Simulation summary

crystal  space group  expt.  theory  remark  result
Sr3MoO6  R-3  -  r2SCAN meta-GGA  -  calculated E_g^dir 2.91 eV
Ba₃Zn₆Si₄TeO₂₀  C2/m  Ba3Zn6Si4TeO20 (monoclinic): band gap = 4.4 eV  r2SCAN meta-GGA  -  calculated E_g^dir 3.57 eV; calculated band gap in the presence of spin-orbit coupling 3.47 eV
NaNdSe₂  R-3m  -  r2SCAN+rVV10  4f levels left out  calculated E_g^dir 2.81 eV
Ag₃VSeS₃  R3m  -  r2SCAN+rVV10  -  calculated E_g^dir 1.07 eV
Rb₂Bi₂(SeO₃)₃F₂  Cm  -  r2SCAN meta-GGA  -  calculated E_g^dir 3.80 eV; calculated band gap in the presence of spin-orbit coupling 3.10 eV
RbSrPO4  Pnma  -  r2SCAN meta-GGA  -  calculated E_g^dir 6.06 eV
ordered Sr₀.₅Ca₀.₅Te₀.₅Se₀.₅  R3m  -  r2SCAN+rVV10  -  calculated E_g^dir 2.80 eV; calculated band gap in the presence of spin-orbit coupling 1.76 eV
Al₅O₃N₃  Pmm2  -  r2SCAN meta-GGA  -  calculated E_g^dir 4.21 eV
Sr2Pb2GdCu3O8  P4/mmm  -  r2SCAN meta-GGA  -  calculated E_g^dir 0.59 eV; calculated band gap in the presence of spin-orbit coupling 0.00 eV
PdSe₆Br₂  P-1  -  r2SCAN+rVV10  -  calculated E_g^dir 0.94 eV
KFeSe₂  C2/c  -  r2SCAN+rVV10  -  calculated E_g^dir 1.21 eV
Y₄OsBr₄  C2/c  -  r2SCAN+rVV10  -  calculated E_g^dir 0.93 eV; calculated band gap in the presence of spin-orbit coupling 0.78 eV